Calculated properties

HSE06 on r2SCAN geometries gives an O atom (bonded to 2 In and 1 Zn; 3.72 Å from the defect) at an O vacancy holding two H (charge +2; as one H on metal and a hydroxyl; the missing O was bonded to 3 In; nearest metals In at 2.0 Å, In at 2.1 Å, In at 2.3 Å, Zn at 3.1 Å and In at 3.2 Å) in InGaZnO4 in the amorphous phase (remark: such values missed their lab check; a learned potential made the glass) a NQCC C_Q for ¹⁷O of 3.46 MHz.